First-principles data

r²SCAN predicts that substitutional silicon on the aluminum site (Si_Al) in α-Al2O3 [R-3c] (net spin 1 μB at charge 0 and 0 μB at charge -1, in a metastable form at charge -1) (remark: one charge is never the lowest (negative U); this method missed its lab check) has a (0/1-) acceptor level above the valence band of 6.23 eV and a (0/1-) acceptor level below the conduction band of 0.92 eV.
HSE06 gives a titanium-site vacancy (V_Ti) in rutile TiO2 (net spin 2 μB at charge 0 and 1 μB at charge -1) (remark: one charge is never the lowest (negative U); depends on the cell's size) a (0/1-) acceptor level above the valence band of 1.42 eV and a (0/1-) acceptor level below the conduction band of 2.00 eV.
r²SCAN with HSE06 band edges predicts that substitutional cadmium on the tungsten site (Cd_W) in WO3 [P21/c] (remark: the host's gap is unsure; the carriers probably lie mostly on the host's atoms) has a (3+/2+) triple donor level above the valence band of 0.84 eV, a (3+/2+) triple donor level below the conduction band of 2.27 eV, a (0/4-) transition level above the valence band of 1.60 eV and a (0/4-) transition level below the conduction band of 1.51 eV.
r²SCAN+rVV10 gives isolated tin adatom on an unsupported phosphorene monolayer (remark: such values missed their lab check) a (1+/0) donor level above the valence band of 0.37 eV, a (1+/0) donor level below the conduction band of 0.67 eV and a charge-state transition energy E(+1/0) on the absolute vacuum scale of -4.83 eV.